[HSE06 + SOC] Al2SeO6 [Pnnm], holes: thermopower S with 1e+18 carriers/cm³ at 900 K = 722 μV K⁻¹, thermopower S with 1e+19 carriers/cm³ at 900 K = 524 μV K⁻¹, thermopower S with 1e+20 carriers/cm³ at 900 K = 328 μV K⁻¹, thermopower S with 1e+21 carriers/cm³ at 900 K = 146 μV K⁻¹